Computed values

orthorhombic Au₂Sn₂Sb (Cmc2₁), Pb_Sn defect (next to 3 Au and 1 Sb), 1 out of 12 by r²SCAN -> density of states N(E) averaged over approximately E_F ± 0.4 eV 0.381 states/eV per atom
orthorhombic LaTiO₃ by rMS-RPBEl (remark: doubtful) -> density of states N(E) averaged over approximately E_F ± 0.4 eV 0.481 states/eV per atom
cubic Zr₆BiSb (Pm3̄), Ag_Bi defect, 1 out of 4 by r²SCAN-L -> density of states N(E) averaged over approximately E_F ± 0.4 eV 1.270 states/eV per atom
orthorhombic BaNi₂Cu₃ (Cmcm), Mn_Ni defect, 1 out of 8 by GGA-PBEsol -> density of states N(E) averaged over approximately E_F ± 0.4 eV 0.700 states/eV per atom, spin polarisation near the Fermi level -8.75 %, cell spin magnetic moment 4.562 μB, largest local spin magnetic moment μ_spin 3.404 μB
orthorhombic Y₂Ir₃AuSi₄ (C222) by SOGGA -> density of states N(E) averaged over approximately E_F ± 0.4 eV 0.524 states/eV per atom
W2TiSi2C5 (P3m1) by OFR2 -> density of states N(E) averaged over approximately E_F ± 0.4 eV 0.426 states/eV per atom
triclinic Hf₃Zr₄CN₆ (P1), V_Hf⁰ defect (site 1 of 3), calculated in a cell of 28 atoms by r²SCAN -> density of states N(E) averaged over approximately E_F ± 0.4 eV 0.241 states/eV per atom
monoclinic Ir₃PtNi₄Si₈ (Pm), Niᵢ⁰ defect, calculated in a cell of 32 atoms by optB88-vdW -> density of states N(E) averaged over approximately E_F ± 0.4 eV 0.252 states/eV per atom
Sc6SnGeN (F-43m) by WC -> density of states N(E) averaged over approximately E_F ± 0.4 eV 1.061 states/eV per atom
monoclinic Ga₆N₅Sb (Pm), V_N⁰ defect (site 5 of 5), calculated in a cell of 24 atoms by GGA-PBEsol -> density of states N(E) averaged over approximately E_F ± 0.4 eV 0.093 states/eV per atom
rhombohedral ZrV₃C₄ (R3̄m) by GGA-PBEsol -> density of states N(E) averaged over approximately E_F ± 0.4 eV 0.471 states/eV per atom
rhombohedral MgFeSn₂O₆ (R3), V_Sn⁰ defect (site 1 of 2), calculated in a cell of 40 atoms by r²SCAN+rVV10 -> density of states N(E) averaged over approximately E_F ± 0.4 eV 0.002 states/eV per atom, cell spin magnetic moment 20 μB, largest local spin magnetic moment μ_spin 4.038 μB
güggenite (MgCu₂O₃), C_O defect (5-fold site), with 16.7% carbon by optPBE-vdW -> density of states N(E) averaged over approximately E_F ± 0.4 eV 0.351 states/eV per atom
rhombohedral Ta₅V₂C₇ (R3̄m), P_C defect (site 4 of 4), with 14.3% phosphorus by r²SCAN+SOC -> density of states N(E) averaged over approximately E_F ± 0.4 eV 0.421 states/eV per atom
tetragonal Ti₂Ge (P4/nmm), V_Ti⁰ defect (8-fold site), calculated in a cell of 24 atoms by HSE06 -> density of states N(E) averaged over approximately E_F ± 0.4 eV 0.603 states/eV per atom
tetragonal Fe₅Ga₂Si (I4/mmm), Sb_Si defect, 1 out of 4 by r²SCAN (remark: doubtful: it relaxed to a cell whose proportions differ from the given one's by over 8%) -> density of states N(E) averaged over approximately E_F ± 0.4 eV 0.669 states/eV per atom, spin polarisation near the Fermi level -49.89 %, cell spin magnetic moment 47.25 μB, largest local spin magnetic moment μ_spin 2.825 μB